DFT results

According to r2SCAN+U, K2AcPuO6 (P21/c) has an electrons per atom (filled shells, Pu 6d) of 1.7, a band centre from the valence band top (filled shells, Pu 6d) of -2.89 eV, an electrons per atom (filled shells, Pu 5f) of 4.7, a band centre from the valence band top (filled shells, Pu 5f) of -1.75 eV, an electrons per atom (filled shells, O 2p) of 4.6 and a band centre from the valence band top (filled shells, O 2p) of -1.71 eV.
According to r2SCAN, pyrochlore Nd2Tc2O7 has an electrons per atom (filled shells, Nd 5d) of 1.2, a band centre from the valence band top (filled shells, Nd 5d) of -4.40 eV, an electrons per atom (filled shells, Tc 4d) of 4.7, a band centre from the valence band top (filled shells, Tc 4d) of -3.41 eV, an electrons per atom (filled shells, O 2p) of 4.9 and a band centre from the valence band top (filled shells, O 2p) of -3.94 eV.
At the r2SCAN level, CrFeCo2 (P4/mmm) shows an electrons per atom (filled shells, Cr 3d) of 5.0, a band centre from the Fermi level (filled shells, Cr 3d) of -2.73 eV, an electrons per atom (filled shells, Fe 3d) of 6.7, a band centre from the Fermi level (filled shells, Fe 3d) of -3.20 eV, an electrons per atom (filled shells, Co 3d) of 7.8 and a band centre from the Fermi level (filled shells, Co 3d) of -2.35 eV.
At the r2SCAN level, Ti4Fe3Ni (Pmmm) shows an electrons per atom (filled shells, Ti 3d) of 2.9, a band centre from the Fermi level (filled shells, Ti 3d) of -2.21 eV, an electrons per atom (filled shells, Fe 3d) of 6.9, a band centre from the Fermi level (filled shells, Fe 3d) of -1.96 eV, an electrons per atom (filled shells, Ni 3d) of 8.8 and a band centre from the Fermi level (filled shells, Ni 3d) of -2.74 eV.
According to r2SCAN+U, YBiCr2O8 (F222) has an electrons per atom (filled shells, Cr 3d) of 3.9, a band centre from the valence band top (filled shells, Cr 3d) of -5.08 eV, an electrons per atom (filled shells, O 2p) of 4.8 and a band centre from the valence band top (filled shells, O 2p) of -4.32 eV.
At the r2SCAN level, Ti3Ru4Al (R-3m) shows an electrons per atom (filled shells, Ti 3d) of 2.7, a band centre from the Fermi level (filled shells, Ti 3d) of -2.27 eV, an electrons per atom (filled shells, Ru 4d) of 7.4, a band centre from the Fermi level (filled shells, Ru 4d) of -2.40 eV, an electrons per atom (filled shells, Al 3p) of 2.2 and a band centre from the Fermi level (filled shells, Al 3p) of -3.29 eV.
At the r2SCAN level, Hf2Zn2Al (Cmmm) shows an electrons per atom (filled shells, Hf 5d) of 3.5, a band centre from the Fermi level (filled shells, Hf 5d) of -1.94 eV, an electrons per atom (filled shells, Zn 3d) of 9.9, a band centre from the Fermi level (filled shells, Zn 3d) of -7.40 eV, an electrons per atom (filled shells, Al 3p) of 2.6 and a band centre from the Fermi level (filled shells, Al 3p) of -2.86 eV.
At the r2SCAN+rVV10 level, Ca3PCl3 (Pm-3m) shows an electrons per atom (filled shells, P 3p) of 5.1, a band centre from the valence band top (filled shells, P 3p) of -0.90 eV, an electrons per atom (filled shells, Cl 3p) of 5.8 and a band centre from the valence band top (filled shells, Cl 3p) of -4.35 eV.
At the r2SCAN+rVV10 level, C8H30N4O12P4 (P-1) shows an electrons per atom (filled shells, O 2p) of 5.0, a band centre from the valence band top (filled shells, O 2p) of -2.59 eV, an electrons per atom (filled shells, N 2p) of 4.0 and a band centre from the valence band top (filled shells, N 2p) of -6.74 eV.
At the r2SCAN+U+rVV10 level, CsKMn2Cl6 (C2/c) shows an electrons per atom (filled shells, Cs 5p) of 6.0, a band centre from the valence band top (filled shells, Cs 5p) of -6.24 eV, an electrons per atom (filled shells, K 3p) of 6.0, a band centre from the valence band top (filled shells, K 3p) of -11.18 eV, an electrons per atom (filled shells, Mn 3d) of 5.2 and a band centre from the valence band top (filled shells, Mn 3d) of -2.25 eV.
At the r2SCAN level, AgZnGa (I4mm) shows an electrons per atom (filled shells, Ga 4p) of 2.7 and a band centre from the Fermi level (filled shells, Ga 4p) of -3.72 eV.
According to r2SCAN+U+rVV10, UVCl6 (C2/m) has an electrons per atom (filled shells, U 6d) of 2.1, an electrons per atom (filled shells, U 5f) of 2.8, a band centre from the valence band top (filled shells, U 5f) of -0.81 eV, an electrons per atom (filled shells, V 3d) of 3.6, a band centre from the valence band top (filled shells, V 3d) of -1.02 eV and an electrons per atom (filled shells, Cl 3p) of 5.3.
At the r2SCAN level, Sr2Pd6Ge3 (P-62m) shows an electrons per atom (filled shells, Pd 4d) of 9.4, a band centre from the Fermi level (filled shells, Pd 4d) of -2.95 eV, an electrons per atom (filled shells, Ge 4s) of 1.5, a band centre from the Fermi level (filled shells, Ge 4s) of -8.80 eV, an electrons per atom (filled shells, Ge 4p) of 3.0 and a band centre from the Fermi level (filled shells, Ge 4p) of -3.05 eV.
According to r2SCAN, ZrPt8Al2 (Immm) has an electrons per atom (filled shells, Zr 4d) of 2.9, a band centre from the Fermi level (filled shells, Zr 4d) of -3.54 eV, an electrons per atom (filled shells, Pt 5d) of 9.0, a band centre from the Fermi level (filled shells, Pt 5d) of -3.36 eV, an electrons per atom (filled shells, Al 3p) of 2.2 and a band centre from the Fermi level (filled shells, Al 3p) of -4.41 eV.
According to r2SCAN, Ni12As5 (I4/m) has an electrons per atom (filled shells, Ni 3d) of 8.9, a band centre from the Fermi level (filled shells, Ni 3d) of -2.17 eV, an electrons per atom (filled shells, As 4s) of 1.6, a band centre from the Fermi level (filled shells, As 4s) of -13.00 eV, an electrons per atom (filled shells, As 4p) of 3.8 and a band centre from the Fermi level (filled shells, As 4p) of -5.62 eV.
According to r2SCAN, Ba4CuGa4 (P42/nmc) has an electrons per atom (filled shells, Ga 4p) of 2.7 and a band centre from the Fermi level (filled shells, Ga 4p) of -2.00 eV.
At the r2SCAN level, YAgSnS3 (Pnma) shows an electrons per atom (filled shells, Ag 4d) of 9.8, a band centre from the valence band top (filled shells, Ag 4d) of -3.85 eV, an electrons per atom (filled shells, Y 4d) of 1.7, an electrons per atom (filled shells, Sn 5s) of 1.8, a band centre from the valence band top (filled shells, Sn 5s) of -5.55 eV and an electrons per atom (filled shells, Sn 5p) of 1.7.
According to r2SCAN, CsHgIrF6 (P312) has an electrons per atom (filled shells, Cs 5p) of 6.0, a band centre from the valence band top (filled shells, Cs 5p) of -7.31 eV, an electrons per atom (filled shells, Hg 5d) of 9.9, a band centre from the valence band top (filled shells, Hg 5d) of -5.96 eV, an electrons per atom (filled shells, Ir 5d) of 6.8 and a band centre from the valence band top (filled shells, Ir 5d) of -1.91 eV.
At the r2SCAN level, NdCoH6 (R-3m) shows an electrons per atom (filled shells, Nd 5d) of 1.8, a band centre from the valence band top (filled shells, Nd 5d) of -2.83 eV, an electrons per atom (filled shells, Co 3d) of 7.9, a band centre from the valence band top (filled shells, Co 3d) of -0.86 eV, an electrons per atom (filled shells, H 1s) of 1.2 and a band centre from the valence band top (filled shells, H 1s) of -3.06 eV.
According to r2SCAN+U, Ba2Tb2Mn4O11 (Ibam) has an electrons per atom (filled shells, O 2p) of 5.1 and a band centre from the valence band top (filled shells, O 2p) of -3.13 eV.
According to r2SCAN+U, ZnVSi2O6 (C2/c) has an electrons per atom (filled shells, O 2p) of 5.2 and a band centre from the valence band top (filled shells, O 2p) of -5.82 eV.
According to r2SCAN, MgRhF5 (C2/c) has an electrons per atom (filled shells, Rh 4d) of 7.0, a band centre from the valence band top (filled shells, Rh 4d) of -1.93 eV, an electrons per atom (filled shells, F 2p) of 5.6 and a band centre from the valence band top (filled shells, F 2p) of -4.41 eV.
According to r2SCAN, Ta6VPd (I4/mmm) has an electrons per atom (filled shells, Ta 5d) of 4.0, a band centre from the Fermi level (filled shells, Ta 5d) of -2.05 eV, an electrons per atom (filled shells, V 3d) of 4.0, a band centre from the Fermi level (filled shells, V 3d) of -1.21 eV, an electrons per atom (filled shells, Pd 4d) of 9.0 and a band centre from the Fermi level (filled shells, Pd 4d) of -4.34 eV.
At the r2SCAN level, La2IrPt4Ga3 (P-4m2) shows an electrons per atom (filled shells, La 5d) of 2.0, a band centre from the Fermi level (filled shells, La 5d) of -2.98 eV, an electrons per atom (filled shells, La 4f) of 0.2, a band centre from the Fermi level (filled shells, La 4f) of -2.22 eV, an electrons per atom (filled shells, Ir 5d) of 8.1 and a band centre from the Fermi level (filled shells, Ir 5d) of -2.48 eV.